Relaxed structures from a DFT study of interstitial C at the coincidence interface of IrAl(110) with O-terminated α-quartz SiO2(0001)

They can include metastable forms and reference structures, such as a clean host or a free molecule. Learned potentials proposed many of the starting structures, and made any amorphous part.

A slab (Al63CIr63O72Si30), relaxed in r2SCAN with the first 38 atoms held:
229
Lattice="0 8.4671 0 -14.9678 0 0 0 0 37.18" pbc="T T F"
Si -12.215 1.579 15.008
Si -9.733 5.807 15.061
Si -14.733 5.739 15.227
Si -7.29 1.727 15.259
Si -2.18 1.705 15.303
Si -4.706 5.992 15.285
O -13.592 0.952 15.493
O -0.994 4.904 15.822
O -10.976 5.304 15.922
O -5.91 1.82 16.134
O -8.476 5.984 16.102
O -3.346 6.146 16.165
O -8.473 1.477 16.342
O -11.264 1.665 16.34
O -3.3 1.253 16.43
O -0.937 1.65 16.403
O -5.817 5.534 16.43
O -13.713 5.913 16.502
Al -14.182 0.908 17.114
Al -2.096 5.154 17.146
Al -4.886 0.878 17.309
Al -7.585 5.045 17.321
Al -10.785 0.637 17.728
Al -10.874 5.057 17.655
Al -1.925 0.715 17.847
Al -7.863 0.76 17.882
Al -13.788 4.834 17.921
Ir -12.205 2.905 18.034
Al -4.857 4.988 17.969
Ir -9.213 7.127 18.039
Ir -6.293 2.949 18.109
Ir -0.476 2.998 18.096
Ir -9.199 3.079 18.081
Ir -3.297 3.081 18.127
Ir -3.395 7.19 18.108
Ir -12.468 7.272 18.088
Ir -6.241 7.305 18.103
Ir -0.278 7.27 18.103
O -8.786 2.971 6.512
O -11.35 7.255 6.538
O -6.068 7.255 6.505
O -13.938 2.915 6.642
O -3.564 3.068 6.629
O -1.345 7.318 6.619
O -7.072 6.502 7.523
O -4.603 2.245 7.551
O -12.17 6.411 7.644
O -2.258 6.448 7.625
O -9.661 2.237 7.653
O -14.807 2.133 7.754
Si -8.688 3.483 8.042
Si -11.263 7.684 8.095
Si -6.127 7.716 8.053
Si -13.857 3.381 8.189
Si -3.713 3.445 8.194
Si -1.346 7.668 8.197
O -6.769 0.632 8.506
O -9.304 4.869 8.516
O -11.973 0.525 8.656
O -14.516 4.741 8.694
O -4.417 4.786 8.688
O -2.048 0.507 8.78
O -7.415 3.148 8.977
O -9.951 7.38 8.989
O -12.58 3.053 9.115
O -4.96 7.345 9.103
O -0.108 7.288 9.157
O -2.58 3.049 9.274
Si -6.92 1.759 9.643
Si -9.425 6.001 9.655
Si -12.029 1.68 9.777
Si -14.521 5.912 9.801
Si -4.468 5.963 9.783
Si -2.071 1.649 9.911
O -10.561 1.951 10.391
O -5.514 2.028 10.403
O -13.037 6.184 10.368
O -3.012 6.205 10.442
O -7.993 6.26 10.367
O -0.61 1.879 10.551
O -8.01 1.252 10.719
O -10.497 5.495 10.754
O -13.051 1.209 10.945
O -0.546 5.465 11.011
O -5.508 5.553 10.954
O -3.106 1.198 11.081
Si -9.443 1.414 11.432
Si -11.935 5.699 11.453
Si -7.003 5.727 11.534
Si -4.589 1.52 11.632
Si -2.012 5.74 11.628
Si -14.474 1.468 11.662
O -9.86 8.439 12.018
O -12.39 4.293 12.09
O -7.499 4.297 12.091
O -5.235 0.208 12.31
O -2.577 4.407 12.347
O -14.936 0.132 12.441
O -9.314 2.477 12.64
O -11.836 6.823 12.605
O -14.357 2.678 12.725
O -1.953 6.909 12.738
O -4.502 2.666 12.77
O -6.984 6.782 12.765
Si -10.816 7.914 13.216
Si -8.435 3.673 13.255
Si -13.298 3.754 13.311
Si -6.14 7.972 13.447
Si -3.545 3.76 13.459
Si -0.984 7.944 13.507
O -11.605 0.705 13.805
O -9.402 4.804 13.839
O -14.093 4.985 13.962
O -7.147 0.539 14.162
O -1.943 0.605 14.169
O -4.499 4.859 14.162
O -12.372 3.077 14.43
O -9.95 7.266 14.4
O -7.509 3.116 14.463
O -2.626 3.065 14.602
O -5.146 7.372 14.59
O -0.205 7.199 14.695
Al -13.789 2.792 19.974
Al -10.786 2.819 20.023
Ir -12.309 4.93 20.049
Al -10.813 7.043 19.96
Al -1.825 7.045 20.029
Ir -12.288 0.701 20.074
Ir -9.324 0.693 20.051
Ir -6.334 0.715 20.116
Ir -3.341 0.708 20.083
Ir -0.352 0.742 20.086
Al -7.811 2.83 20.066
Al -4.824 2.806 20.084
Al -1.853 2.841 20.113
Ir -9.327 4.945 20.083
Ir -6.335 4.943 20.1
Ir -0.33 4.936 20.074
Ir -3.327 4.963 20.134
Al -7.812 7.037 20.06
Al -13.823 7.068 20.097
Al -4.832 7.069 20.113
Al -13.794 0.715 22.123
Al -10.828 0.704 22.128
Al -7.83 0.703 22.147
Al -1.842 0.71 22.13
Al -13.817 4.936 22.116
Al -10.803 4.94 22.128
Al -4.829 0.707 22.164
Ir -12.309 2.827 22.165
Ir -9.318 2.805 22.187
Ir -6.331 2.821 22.219
Ir -3.341 2.824 22.209
Ir -0.329 2.816 22.19
Al -7.837 4.942 22.158
Al -4.837 4.942 22.161
Al -1.824 4.945 22.161
Ir -12.301 7.039 22.169
Ir -6.335 7.046 22.216
Ir -9.331 7.06 22.188
Ir -3.329 7.05 22.214
Ir -0.345 7.066 22.178
Ir -12.307 0.699 24.261
Ir -9.329 0.699 24.289
Ir -6.335 0.689 24.291
Ir -3.333 0.686 24.267
Ir -0.329 0.694 24.251
Al -13.81 2.818 24.288
Al -10.826 2.816 24.278
Al -7.817 2.82 24.308
Al -4.818 2.817 24.324
Al -1.835 2.81 24.294
Ir -12.312 4.929 24.253
Ir -9.321 4.929 24.284
Ir -6.327 4.933 24.311
Ir -3.333 4.924 24.294
Ir -0.335 4.934 24.259
Al -7.842 7.049 24.303
Al -4.82 7.041 24.315
Al -1.827 7.048 24.313
Al -13.805 7.051 24.258
Al -10.828 7.053 24.3
Al -13.814 0.712 26.386
Al -10.833 0.698 26.439
Al -7.837 0.699 26.406
Al -4.847 0.683 26.384
Al -1.776 0.678 26.37
Ir -3.311 2.734 26.393
Ir -12.299 2.809 26.361
Ir -9.322 2.821 26.38
Ir -6.333 2.827 26.408
Ir -0.342 2.813 26.354
Al -13.812 4.921 26.377
Al -10.836 4.944 26.378
Al -7.825 4.934 26.444
Al -4.793 4.914 26.445
Al -1.856 4.916 26.391
Ir -6.349 7.03 26.401
Ir -0.293 7.046 26.361
Ir -12.344 7.063 26.367
Ir -9.337 7.051 26.399
Ir -3.324 7.053 26.38
Ir -3.285 0.618 28.401
Ir -12.352 4.877 28.409
Ir -0.336 4.917 28.399
Ir -9.343 0.712 28.504
Ir -12.333 0.808 28.494
Ir -6.313 0.754 28.461
Ir -0.341 0.798 28.463
Ir -9.326 4.962 28.491
Ir -3.375 5.207 28.532
Al -13.865 2.833 28.616
Al -7.827 2.8 28.558
Al -10.821 2.897 28.565
Al -10.97 7.01 28.562
Al -1.632 7.091 28.607
Al -7.829 7.16 28.59
Al -4.897 7.183 28.609
Ir -4.702 2.853 28.746
Ir -6.269 5.062 28.666
Ir -13.824 7.134 28.837
Ir -1.95 2.965 28.872
C -4.743 4.451 29.891
Al -10.847 0.724 30.378
Al -4.772 1.024 30.436
Al -1.845 1.109 30.418
Al -7.978 5.01 30.448
Al -13.806 5.344 30.364
Al -3.371 3.356 30.869

A slab (Al63CIr63O72Si30), relaxed in r2SCAN with the first 38 atoms held:
229
Lattice="0 8.4671 0 -14.9678 0 0 0 0 37.18" pbc="T T F"
Si -12.215 1.579 15.008
Si -9.733 5.807 15.061
Si -14.733 5.739 15.227
Si -7.29 1.727 15.259
Si -2.18 1.705 15.303
Si -4.706 5.992 15.285
O -13.592 0.952 15.493
O -0.994 4.904 15.822
O -10.976 5.304 15.922
O -5.91 1.82 16.134
O -8.476 5.984 16.102
O -3.346 6.146 16.165
O -8.473 1.477 16.342
O -11.264 1.665 16.34
O -3.3 1.253 16.43
O -0.937 1.65 16.403
O -5.817 5.534 16.43
O -13.713 5.913 16.502
Al -14.182 0.908 17.114
Al -2.096 5.154 17.146
Al -4.886 0.878 17.309
Al -7.585 5.045 17.321
Al -10.785 0.637 17.728
Al -10.874 5.057 17.655
Al -1.925 0.715 17.847
Al -7.863 0.76 17.882
Al -13.788 4.834 17.921
Ir -12.205 2.905 18.034
Al -4.857 4.988 17.969
Ir -9.213 7.127 18.039
Ir -6.293 2.949 18.109
Ir -0.476 2.998 18.096
Ir -9.199 3.079 18.081
Ir -3.297 3.081 18.127
Ir -3.395 7.19 18.108
Ir -12.468 7.272 18.088
Ir -6.241 7.305 18.103
Ir -0.278 7.27 18.103
O -8.785 2.971 6.512
O -11.349 7.253 6.538
O -6.066 7.254 6.505
O -13.939 2.914 6.643
O -3.562 3.071 6.628
O -1.346 7.322 6.619
O -4.602 2.247 7.55
O -7.072 6.504 7.522
O -12.172 6.411 7.644
O -2.258 6.45 7.625
O -9.661 2.237 7.653
O -14.81 2.132 7.753
Si -8.688 3.484 8.042
Si -11.264 7.683 8.095
Si -6.127 7.717 8.052
Si -13.86 3.381 8.19
Si -3.712 3.446 8.193
Si -1.347 7.67 8.199
O -6.767 0.635 8.503
O -9.305 4.87 8.515
O -11.973 0.527 8.653
O -14.519 4.74 8.695
O -4.416 4.788 8.688
O -2.05 0.506 8.784
O -7.415 3.15 8.978
O -9.953 7.38 8.99
O -12.584 3.052 9.118
O -4.961 7.346 9.104
O -0.108 7.288 9.157
O -2.579 3.051 9.274
Si -6.921 1.759 9.642
Si -9.426 6 9.655
Si -12.031 1.679 9.777
Si -14.522 5.912 9.802
Si -4.469 5.964 9.783
Si -2.072 1.651 9.913
O -10.563 1.951 10.393
O -5.516 2.027 10.404
O -13.037 6.183 10.368
O -3.013 6.206 10.443
O -7.994 6.259 10.367
O -0.61 1.882 10.551
O -8.013 1.25 10.714
O -10.498 5.494 10.754
O -13.053 1.203 10.944
O -0.547 5.467 11.013
O -5.508 5.553 10.954
O -3.106 1.202 11.083
Si -9.444 1.414 11.431
Si -11.936 5.699 11.453
Si -7.003 5.727 11.534
Si -4.59 1.521 11.633
Si -2.014 5.74 11.629
Si -14.474 1.467 11.662
O -9.86 8.439 12.019
O -12.39 4.293 12.091
O -7.498 4.297 12.092
O -5.232 0.208 12.312
O -2.578 4.406 12.345
O -14.941 0.13 12.438
O -9.312 2.477 12.638
O -11.837 6.823 12.605
O -14.355 2.675 12.726
O -1.956 6.906 12.741
O -4.506 2.667 12.771
O -6.984 6.783 12.764
Si -10.816 7.914 13.216
Si -8.434 3.673 13.255
Si -13.298 3.753 13.312
Si -6.14 7.972 13.447
Si -3.546 3.759 13.459
Si -0.986 7.943 13.508
O -11.605 0.705 13.805
O -9.402 4.803 13.84
O -14.094 4.983 13.963
O -7.147 0.54 14.162
O -1.943 0.604 14.171
O -4.499 4.859 14.162
O -12.371 3.077 14.431
O -9.95 7.266 14.4
O -7.51 3.116 14.464
O -2.626 3.064 14.601
O -5.147 7.372 14.59
O -0.203 7.199 14.694
Ir -9.326 0.694 20.049
Al -13.787 2.793 19.976
Al -10.787 2.821 20.024
Al -10.814 7.043 19.962
Al -1.822 7.044 20.031
Ir -12.288 0.699 20.076
Ir -6.333 0.716 20.111
Ir -3.337 0.708 20.08
Ir -0.347 0.74 20.088
Al -7.813 2.832 20.064
Al -4.823 2.807 20.081
Al -1.848 2.842 20.112
Ir -12.309 4.931 20.053
Ir -9.329 4.946 20.084
Ir -6.336 4.945 20.095
Ir -0.324 4.937 20.077
Ir -3.321 4.964 20.132
Al -7.814 7.038 20.057
Al -13.82 7.067 20.101
Al -4.828 7.069 20.11
Al -13.791 0.716 22.128
Al -10.827 0.706 22.131
Al -7.831 0.706 22.14
Al -1.838 0.71 22.129
Al -13.813 4.936 22.128
Al -10.805 4.942 22.137
Al -4.826 0.708 22.157
Ir -12.309 2.828 22.168
Ir -9.319 2.808 22.185
Ir -6.332 2.823 22.209
Ir -3.337 2.825 22.2
Ir -0.324 2.818 22.192
Al -7.841 4.944 22.156
Al -4.835 4.944 22.15
Al -1.815 4.946 22.164
Ir -12.303 7.039 22.181
Ir -6.333 7.049 22.203
Ir -9.332 7.063 22.184
Ir -3.321 7.052 22.209
Ir -0.338 7.062 22.189
Ir -12.307 0.714 24.267
Ir -9.325 0.704 24.28
Ir -6.336 0.691 24.272
Ir -3.326 0.685 24.257
Ir -0.322 0.697 24.252
Al -13.807 2.825 24.301
Al -10.821 2.826 24.287
Al -7.822 2.826 24.307
Al -4.822 2.814 24.301
Al -1.83 2.809 24.284
Ir -12.317 4.926 24.275
Ir -9.324 4.936 24.285
Ir -6.322 4.939 24.294
Ir -3.33 4.925 24.277
Ir -0.327 4.932 24.284
Al -4.819 7.046 24.302
Al -13.798 7.053 24.285
Al -10.832 7.056 24.304
Al -7.83 7.051 24.286
Al -1.819 7.051 24.32
Al -13.816 0.69 26.387
Al -10.824 0.714 26.419
Al -7.823 0.714 26.409
Al -4.85 0.686 26.366
Al -1.772 0.676 26.374
Ir -3.314 2.736 26.363
Ir -12.309 2.838 26.385
Ir -9.328 2.832 26.385
Ir -6.322 2.813 26.371
Ir -0.342 2.799 26.366
Al -10.838 4.949 26.419
Al -7.812 4.933 26.432
Al -4.785 4.912 26.427
Al -1.881 4.926 26.377
Ir -6.338 7.047 26.383
Ir -12.3 7.078 26.369
Ir -9.311 7.064 26.372
Ir -3.333 7.058 26.371
Ir -0.314 7.056 26.373
Al -13.802 4.977 26.471
Ir -3.298 0.61 28.376
Ir -0.432 4.921 28.422
Ir -6.257 0.721 28.461
Ir -9.358 0.755 28.495
Ir -12.351 0.883 28.486
Al -13.864 2.931 28.544
Ir -9.279 4.944 28.49
Ir -12.332 4.965 28.525
Ir -6.306 4.975 28.493
Ir -3.324 5.146 28.5
Al -10.753 7 28.489
Ir -0.264 0.72 28.609
Al -7.767 2.776 28.552
Al -10.829 2.933 28.615
Al -4.886 7.078 28.628
Al -1.684 7.067 28.578
Al -7.81 7.163 28.558
Ir -4.678 2.905 28.763
Ir -1.991 2.907 28.773
C -13.829 8.335 29.597
Ir -12.542 7.202 30.2
Al -14.07 5.374 30.311
Al -10.747 0.438 30.433
Al -4.765 1.134 30.423
Al -7.804 4.98 30.383
Al -1.975 1.192 30.474
Al -3.361 3.619 30.674

A slab (Al63CIr63O72Si30), relaxed in r2SCAN with the first 38 atoms held:
229
Lattice="0 8.4671 0 -14.9678 0 0 0 0 37.18" pbc="T T F"
Si -12.215 1.579 15.008
Si -9.733 5.807 15.061
Si -14.733 5.739 15.227
Si -7.29 1.727 15.259
Si -2.18 1.705 15.303
Si -4.706 5.992 15.285
O -13.592 0.952 15.493
O -0.994 4.904 15.822
O -10.976 5.304 15.922
O -5.91 1.82 16.134
O -8.476 5.984 16.102
O -3.346 6.146 16.165
O -8.473 1.477 16.342
O -11.264 1.665 16.34
O -3.3 1.253 16.43
O -0.937 1.65 16.403
O -5.817 5.534 16.43
O -13.713 5.913 16.502
Al -14.182 0.908 17.114
Al -2.096 5.154 17.146
Al -4.886 0.878 17.309
Al -7.585 5.045 17.321
Al -10.785 0.637 17.728
Al -10.874 5.057 17.655
Al -1.925 0.715 17.847
Al -7.863 0.76 17.882
Al -13.788 4.834 17.921
Ir -12.205 2.905 18.034
Al -4.857 4.988 17.969
Ir -9.213 7.127 18.039
Ir -6.293 2.949 18.109
Ir -0.476 2.998 18.096
Ir -9.199 3.079 18.081
Ir -3.297 3.081 18.127
Ir -3.395 7.19 18.108
Ir -12.468 7.272 18.088
Ir -6.241 7.305 18.103
Ir -0.278 7.27 18.103
O -8.786 2.971 6.51
O -11.348 7.255 6.536
O -6.066 7.255 6.503
O -13.937 2.915 6.641
O -3.563 3.069 6.627
O -1.345 7.321 6.617
O -4.602 2.246 7.55
O -7.071 6.503 7.52
O -12.17 6.412 7.641
O -2.257 6.45 7.623
O -9.661 2.238 7.651
O -14.808 2.133 7.751
Si -8.687 3.484 8.04
Si -6.126 7.716 8.05
Si -11.261 7.684 8.092
Si -13.858 3.381 8.188
Si -3.711 3.446 8.192
Si -1.345 7.669 8.196
O -6.768 0.633 8.502
O -9.304 4.87 8.514
O -11.971 0.527 8.652
O -14.517 4.741 8.692
O -4.415 4.787 8.686
O -2.048 0.506 8.781
O -7.414 3.149 8.975
O -9.951 7.381 8.987
O -12.582 3.052 9.116
O -4.96 7.345 9.101
O -0.106 7.289 9.154
O -2.577 3.05 9.271
Si -6.92 1.759 9.64
Si -9.424 6.001 9.653
Si -12.029 1.679 9.775
Si -14.521 5.912 9.799
Si -4.468 5.963 9.781
Si -2.07 1.651 9.91
O -10.562 1.952 10.391
O -5.515 2.027 10.402
O -13.036 6.183 10.366
O -3.012 6.206 10.442
O -7.993 6.259 10.366
O -0.609 1.88 10.549
O -8.012 1.251 10.714
O -10.497 5.495 10.752
O -13.051 1.204 10.943
O -0.546 5.467 11.01
O -5.507 5.553 10.952
O -3.105 1.201 11.08
Si -9.443 1.415 11.43
Si -11.934 5.7 11.451
Si -7.002 5.728 11.532
Si -4.589 1.521 11.631
Si -2.012 5.741 11.627
Si -14.473 1.468 11.661
O -9.859 8.44 12.018
O -12.388 4.294 12.091
O -7.498 4.298 12.092
O -5.231 0.21 12.312
O -2.575 4.408 12.346
O -14.937 0.132 12.44
O -9.312 2.478 12.637
O -11.836 6.825 12.603
O -14.354 2.677 12.723
O -1.953 6.909 12.737
O -4.503 2.669 12.767
O -6.983 6.785 12.761
Si -10.815 7.915 13.216
Si -8.434 3.673 13.255
Si -13.297 3.754 13.311
Si -6.139 7.972 13.446
Si -3.544 3.76 13.458
Si -0.984 7.944 13.507
O -11.605 0.705 13.805
O -9.402 4.803 13.84
O -14.094 4.984 13.963
O -7.146 0.539 14.162
O -1.943 0.605 14.17
O -4.498 4.859 14.162
O -12.371 3.077 14.43
O -9.95 7.266 14.399
O -7.509 3.116 14.463
O -2.626 3.064 14.601
O -5.147 7.372 14.589
O -0.204 7.199 14.694
Al -13.788 2.793 19.974
Al -10.786 2.82 20.023
Al -10.814 7.044 19.96
Al -1.826 7.045 20.029
Ir -12.288 0.701 20.076
Ir -9.324 0.693 20.051
Ir -6.334 0.717 20.113
Ir -3.341 0.708 20.082
Ir -0.352 0.741 20.092
Al -7.811 2.832 20.063
Al -4.824 2.807 20.082
Al -1.852 2.842 20.112
Ir -12.309 4.931 20.051
Ir -9.326 4.947 20.081
Ir -6.335 4.945 20.097
Ir -0.328 4.936 20.079
Ir -3.326 4.964 20.134
Al -7.812 7.038 20.058
Al -13.823 7.068 20.099
Al -4.831 7.07 20.112
Al -13.792 0.717 22.125
Al -10.825 0.707 22.128
Al -7.826 0.704 22.144
Al -1.848 0.711 22.13
Al -13.818 4.938 22.121
Al -10.8 4.943 22.126
Al -4.834 0.708 22.163
Ir -12.309 2.829 22.166
Ir -9.314 2.807 22.184
Ir -6.333 2.824 22.215
Ir -3.343 2.826 22.205
Ir -0.331 2.818 22.196
Al -7.835 4.946 22.154
Al -4.838 4.945 22.158
Al -1.826 4.947 22.162
Ir -12.302 7.043 22.175
Ir -6.335 7.049 22.211
Ir -9.329 7.063 22.187
Ir -3.328 7.053 22.214
Ir -0.345 7.066 22.189
Ir -12.306 0.71 24.263
Ir -9.318 0.701 24.285
Ir -6.339 0.69 24.292
Ir -3.335 0.687 24.262
Ir -0.331 0.699 24.259
Al -13.807 2.824 24.287
Al -10.813 2.82 24.27
Al -7.811 2.821 24.314
Al -4.833 2.817 24.308
Al -1.846 2.814 24.288
Ir -12.312 4.932 24.253
Ir -9.315 4.932 24.28
Ir -6.326 4.941 24.308
Ir -3.335 4.929 24.289
Ir -0.341 4.936 24.278
Al -4.826 7.047 24.314
Al -1.834 7.049 24.319
Al -13.8 7.054 24.264
Al -10.826 7.058 24.298
Al -7.832 7.053 24.302
Al -13.825 0.711 26.37
Al -10.795 0.704 26.41
Al -4.854 0.687 26.397
Al -1.802 0.69 26.364
Ir -3.342 2.743 26.362
Ir -12.284 2.824 26.355
Ir -9.319 2.821 26.386
Ir -6.327 2.815 26.392
Ir -0.349 2.821 26.357
Al -13.802 4.937 26.364
Al -7.815 4.932 26.448
Al -4.791 4.917 26.45
Al -1.89 4.927 26.42
Al -10.82 4.955 26.363
Ir -6.343 7.048 26.404
Ir -12.331 7.077 26.372
Ir -9.325 7.054 26.391
Ir -3.33 7.063 26.38
Ir -0.306 7.054 26.377
Al -7.836 0.707 26.458
Ir -3.284 0.625 28.41
Ir -12.34 0.777 28.43
Ir -12.379 4.838 28.45
Ir -6.255 0.728 28.498
Ir -0.345 0.764 28.505
Al -13.837 2.781 28.511
Ir -0.273 4.874 28.465
Ir -9.341 4.956 28.484
Ir -6.325 4.965 28.515
Ir -3.322 5.18 28.534
Al -10.889 7 28.54
Ir -9.425 0.702 28.558
Al -7.798 2.753 28.558
Al -10.794 2.877 28.57
Al -4.901 7.089 28.649
Al -1.695 7.068 28.567
Al -7.827 7.162 28.585
Ir -4.657 2.918 28.808
Ir -1.986 2.927 28.759
Ir -13.781 7.078 28.94
C -13.807 5.382 29.722
Al -4.708 1.136 30.443
Al -7.865 4.959 30.365
Al -10.969 0.731 30.52
Al -1.821 1.247 30.522
Al -13.732 0.453 30.559
Al -3.276 3.643 30.688

A slab (Al63Ir63O72Si30), relaxed in r2SCAN with the first 38 atoms held:
228
Lattice="0 8.4671 0 -14.9678 0 0 0 0 37.18" pbc="T T F"
Si -12.215 1.579 15.008
Si -9.733 5.807 15.061
Si -14.733 5.739 15.227
Si -7.29 1.727 15.259
Si -2.18 1.705 15.303
Si -4.706 5.992 15.285
O -13.592 0.952 15.493
O -0.994 4.904 15.822
O -10.976 5.304 15.922
O -5.91 1.82 16.134
O -8.476 5.984 16.102
O -3.346 6.146 16.165
O -8.473 1.477 16.342
O -11.264 1.665 16.34
O -3.3 1.253 16.43
O -0.937 1.65 16.403
O -5.817 5.534 16.43
O -13.713 5.913 16.502
Al -14.182 0.908 17.114
Al -2.096 5.154 17.146
Al -4.886 0.878 17.309
Al -7.585 5.045 17.321
Al -10.785 0.637 17.728
Al -10.874 5.057 17.655
Al -1.925 0.715 17.847
Al -7.863 0.76 17.882
Al -13.788 4.834 17.921
Ir -12.205 2.905 18.034
Al -4.857 4.988 17.969
Ir -9.213 7.127 18.039
Ir -6.293 2.949 18.109
Ir -0.476 2.998 18.096
Ir -9.199 3.079 18.081
Ir -3.297 3.081 18.127
Ir -3.395 7.19 18.108
Ir -12.468 7.272 18.088
Ir -6.241 7.305 18.103
Ir -0.278 7.27 18.103
O -8.784 2.975 6.513
O -11.353 7.25 6.541
O -6.071 7.251 6.509
O -13.941 2.918 6.644
O -3.563 3.075 6.628
O -1.345 7.324 6.62
O -4.604 2.252 7.548
O -7.075 6.504 7.53
O -12.175 6.411 7.649
O -2.26 6.453 7.625
O -9.66 2.239 7.653
O -14.811 2.135 7.754
Si -8.689 3.486 8.044
Si -11.265 7.684 8.096
Si -6.129 7.719 8.055
Si -13.862 3.383 8.191
Si -3.713 3.45 8.193
Si -1.347 7.672 8.2
O -6.766 0.639 8.502
O -9.308 4.871 8.518
O -11.972 0.53 8.651
O -14.521 4.742 8.697
O -4.416 4.792 8.687
O -2.05 0.509 8.784
O -7.417 3.152 8.98
O -9.955 7.381 8.993
O -12.586 3.054 9.119
O -4.962 7.349 9.107
O -0.11 7.29 9.16
O -2.581 3.053 9.273
Si -6.923 1.761 9.643
Si -9.427 6.002 9.658
Si -12.033 1.68 9.777
Si -14.524 5.913 9.804
Si -4.469 5.966 9.784
Si -2.073 1.654 9.913
O -10.566 1.952 10.394
O -5.518 2.029 10.407
O -13.039 6.185 10.37
O -3.013 6.208 10.445
O -7.995 6.261 10.37
O -0.611 1.886 10.551
O -8.015 1.249 10.713
O -10.499 5.495 10.757
O -13.055 1.202 10.942
O -0.547 5.468 11.015
O -5.509 5.553 10.954
O -3.107 1.204 11.083
Si -9.446 1.413 11.432
Si -11.937 5.699 11.455
Si -7.004 5.727 11.534
Si -4.591 1.521 11.634
Si -2.015 5.739 11.63
Si -14.476 1.466 11.661
O -9.863 8.438 12.018
O -12.394 4.292 12.09
O -7.499 4.296 12.092
O -5.234 0.206 12.31
O -2.582 4.403 12.342
O -14.946 0.128 12.434
O -9.312 2.476 12.639
O -11.838 6.822 12.608
O -14.355 2.671 12.729
O -1.959 6.902 12.747
O -4.507 2.664 12.775
O -6.985 6.782 12.766
Si -10.817 7.913 13.217
Si -8.435 3.672 13.255
Si -13.299 3.752 13.312
Si -6.14 7.971 13.447
Si -3.547 3.758 13.459
Si -0.987 7.941 13.508
O -11.605 0.705 13.805
O -9.402 4.803 13.839
O -14.096 4.981 13.963
O -7.146 0.54 14.161
O -1.943 0.604 14.171
O -4.498 4.86 14.161
O -12.37 3.078 14.431
O -9.95 7.266 14.4
O -7.51 3.116 14.464
O -2.626 3.065 14.601
O -5.147 7.372 14.591
O -0.201 7.2 14.694
Al -13.788 2.795 19.973
Al -10.783 2.822 20.022
Ir -12.306 4.932 20.047
Al -10.812 7.045 19.96
Al -1.826 7.047 20.029
Ir -12.286 0.703 20.07
Ir -9.322 0.694 20.051
Ir -6.334 0.717 20.114
Ir -3.343 0.709 20.081
Ir -0.352 0.743 20.085
Al -7.811 2.833 20.066
Al -4.825 2.809 20.084
Al -1.854 2.843 20.112
Ir -9.323 4.948 20.084
Ir -6.335 4.945 20.101
Ir -0.33 4.936 20.074
Ir -3.328 4.966 20.134
Al -7.811 7.038 20.061
Al -13.823 7.069 20.097
Al -4.833 7.07 20.114
Al -13.792 0.718 22.118
Al -10.823 0.707 22.125
Al -7.825 0.705 22.15
Al -1.847 0.713 22.126
Al -13.817 4.941 22.117
Al -10.798 4.944 22.129
Al -4.835 0.709 22.167
Ir -12.307 2.834 22.158
Ir -9.313 2.807 22.186
Ir -6.333 2.825 22.218
Ir -3.344 2.828 22.204
Ir -0.33 2.822 22.186
Al -7.836 4.947 22.165
Al -4.837 4.947 22.165
Al -1.825 4.949 22.163
Ir -12.299 7.04 22.163
Ir -9.326 7.064 22.189
Ir -6.335 7.05 22.216
Ir -3.33 7.054 22.213
Ir -0.346 7.066 22.178
Ir -12.303 0.703 24.237
Ir -0.333 0.698 24.236
Ir -9.319 0.703 24.286
Ir -6.339 0.691 24.297
Ir -3.335 0.691 24.259
Al -13.807 2.824 24.276
Al -10.818 2.822 24.271
Al -7.813 2.824 24.32
Al -4.83 2.819 24.314
Al -1.837 2.817 24.282
Ir -12.312 4.94 24.251
Ir -9.321 4.932 24.292
Ir -6.324 4.944 24.315
Ir -3.33 4.928 24.294
Ir -0.337 4.944 24.271
Al -4.82 7.049 24.322
Al -13.801 7.059 24.257
Al -10.822 7.058 24.297
Al -7.837 7.053 24.313
Al -1.835 7.053 24.315
Ir -12.294 2.795 26.329
Ir -0.344 2.808 26.332
Al -13.824 0.725 26.353
Al -10.807 0.705 26.415
Al -4.844 0.691 26.403
Al -1.797 0.686 26.361
Ir -3.323 2.742 26.364
Ir -9.325 2.822 26.388
Ir -6.325 2.819 26.395
Al -13.798 4.93 26.377
Al -10.855 4.948 26.392
Al -1.864 4.932 26.429
Ir -12.338 7.101 26.359
Ir -9.335 7.058 26.399
Ir -6.342 7.052 26.41
Ir -3.326 7.065 26.381
Ir -0.294 7.076 26.36
Al -7.838 0.709 26.458
Al -7.819 4.936 26.457
Al -4.775 4.917 26.462
Ir -3.273 0.608 28.424
Ir -12.364 0.785 28.435
Ir -12.332 4.87 28.386
Ir -0.331 4.895 28.369
Ir -6.252 0.741 28.499
Ir -0.32 0.805 28.472
Ir -9.335 4.962 28.486
Ir -6.319 4.968 28.516
Ir -9.421 0.708 28.553
Al -7.811 2.762 28.56
Al -13.828 2.873 28.558
Al -10.821 2.89 28.575
Ir -3.317 5.215 28.55
Al -10.963 6.992 28.585
Al -1.588 7.075 28.641
Al -7.832 7.165 28.582
Al -4.914 7.099 28.661
Ir -4.639 2.93 28.776
Ir -1.967 2.95 28.75
Ir -13.808 6.973 28.798
Al -4.697 1.164 30.436
Al -7.858 4.962 30.369
Al -13.804 0.195 30.484
Al -10.97 0.715 30.463
Al -1.807 1.247 30.486
Al -3.287 3.642 30.682
